DFT results

| Formula | Case | Functional | Remark | H_rel (298 K, separated reactants as zero) [kJ/mol] |
|---|---|---|---|---|
| pre-reactive complex for gas-phase ligand exchange between BCl(CH3)2 and Al(CH3)3 to form B(CH3)3 and Al(CH3)2Cl | singlet | PW6B95-D3(BJ)//ωB97X-D3(BJ) | not checked against measurements | -29.4 |
| product-side complex in the gas-phase protolytic ligand exchange TaH3Br2 + H2 → TaH4Br + HBr | singlet | PBE0-D3(BJ)//ωB97X-D3(BJ) | not checked against measurements | 149.0 |
| reactant complex of the gas-phase ligand exchange WH2Cp2 + Al(N(CH3)2)3 → WH(N(CH3)2)Cp2 + AlH(N(CH3)2)2 | singlet | r2SCAN-D4//ωB97X-D3(BJ) | not checked against measurements | -50.3 |
| reactant complex of the gas-phase reaction MoH2Cp2 + Si(OH)(CH3)(OSiH3)2 → MoH(OSi(CH3)(OSiH3)2)Cp2 + H2 | singlet; second reactant: a molecular model of a silanol beside a methyl; surface modeled: a low-k organosilicate | PBE0-D3(BJ)//ωB97X-D3(BJ) | not checked against measurements | -50.3 |
| the reactant complex of the gas-phase ligand exchange InF3 + SiCl(CH3)3 → InClF2 + SiF(CH3)3 | singlet | PW6B95-D3(BJ)//ωB97X-D3(BJ) | not checked against measurements | -81.9 |
| the reactant complex of the gas-phase protolysis Ni(OH)Cl + H2O → Ni(OH)2 + HCl | triplet | r2SCAN-D4//ωB97X-D3(BJ) | not checked against measurements | -74.9 |
| intermediate of the gas-phase ligand exchange YCp3 + AlH3 → YHCp2 + AlH2Cp | singlet, with both the old and the new bonds | ωB97M-V//ωB97X-D3(BJ) | not checked against measurements | -85.0 |
| precursor complex for gas-phase protolysis, Sc(N(CH3)2)3 + HCOOH → Sc(N(CH3)2)2(HCOO) + HN(CH3)2 | singlet | ωB97M-V//ωB97X-D3(BJ) | not checked against measurements | -62.8 |
| intermediate of the gas-phase oxidative addition Ir(C2H4)Cp + CH4 → IrH(C2H4)(CH3)Cp | singlet, with both the old and the new bonds | r2SCAN-D4//ωB97X-D3(BJ) | not checked against measurements | -29.2 |
| reaction intermediate (NiCl2 + SiF2 → Ni(SiClF2)Cl, insertion, gas phase) | triplet, with both the old and the new bonds | r2SCAN-D4//ωB97X-D3(BJ) | not checked against measurements | -126.1 |
| post-reaction complex in the gas-phase reaction of WCl5 with Si(OSiH3)3 to give WCl4 and SiCl(OSiH3)3 | triplet; second reactant: a molecular model of an E′ centre, which is a threefold Si with an unpaired electron; surface modeled: silica | PW6B95-D3(BJ)//ωB97X-D3(BJ) | not checked against measurements; strong spin-orbit coupling is left out | -279.8 |
| encounter complex of HF with Rh(acac)(CO) before the gas-phase oxidative addition forming RhH(acac)F(CO) | singlet; acac: acetylacetonate | PW6B95-D3(BJ)//ωB97X-D3(BJ) | not checked against measurements | -57.3 |
| the reactant complex of the gas-phase oxidative addition Mo(CH2CHCHCH2)2 + SiH2Cl2 → Mo(CH2CHCHCH2)2(SiH2Cl)Cl | triplet | PW6B95-D3(BJ)//ωB97X-D3(BJ) | not checked against measurements | -26.6 |
| the reactant complex of the gas-phase oxidative addition Ir(EtCp)(CO) + HCl → IrH(EtCp)Cl(CO) | triplet | PBE0-D3(BJ)//ωB97X-D3(BJ) | not checked against measurements; strong spin-orbit coupling is left out | -29.2 |
| an intermediate of the gas-phase ligand exchange Ti(CH3)Cl3 + AlH(CH3)2 → TiH(CH3)Cl2 + Al(CH3)2Cl | singlet, with both the old and the new bonds | r2SCAN-D4//ωB97X-D3(BJ) | not checked against measurements | -88.4 |
| intermediate of the gas-phase reaction Hf(CH3)2Cp2 + Si(OH)3(Si(OH)3) → Hf(Si(OH)3)(CH3)Cp2 + Si(OH)3(CH3) | singlet, whose only reacting bonds are the old Si-Si and the new Si-C; second reactant: a molecular model of an oxygen vacancy, which is an Si-Si bond; surface modeled: silica | r2SCAN-D4//ωB97X-D3(BJ) | not checked against measurements | -79.1 |